According to DFT (PBEsol), CaAu$_3$Zn$_3$ (0001) (#176) (t$_{film}$ = 10.5 Å) has a surface energy of 0.96 J/m2. At the DFT (PBEsol) level, ordered InP$_{0.5}$Sb$_{0.5}$ (10$\bar{1}$0) (#164) (t$_{film}$ = 6.9 Å) (remark: doubtful) shows a density of states within about 0.2 eV of the Fermi level of 0.329 states/eV per atom. According to vdW-DF, the (100) surface of Zr2Ni2Sn (P42/mnm) (3.5 Å film) has a density of states within about 0.2 eV of the Fermi level of 1.232 states/eV per atom. According to DFT (PBEsol), the neutral gallium vacancy (V$_\text{Ga}$) (site 6 of 8) in a sheet of ordered GaTe$_{0.5}$Se$_{0.25}$S$_{0.25}$ (supercell of 32 atoms) (remark: doubtful) has a work function of 5.18 eV. According to r2SCAN meta-GGA, an antimony atom occupying a copper lattice site (Sb$_\text{Cu}$) in stannite-type Cu$_2$ZnSiTe$_4$ (1/8 substitution) has a substitution energy of 3.35 eV. According to r2SCAN+rVV10, a neutral Fe vacancy (13-fold site) in Fe6SiGe2 (P31m) (27-atom cell) has a density of states within about 0.4 eV of the Fermi level of 0.499 states/eV per atom, a spin polarisation near the Fermi level of -57.53 %, a net spin moment of the cell of 37.13 μB and a largest spin moment on one atom of 2.746 μB. At the HSE06 hybrid DFT level, ordered AlAs$_{0.8}$P$_{0.2}$ (#82) (remark: doubtful) shows an electron effective mass of 0.31 m_e. At the r2SCAN+D3(BJ) level, Bi$_2$STeI$_2$ (#6) shows a volume of 36.9 Å³/atom.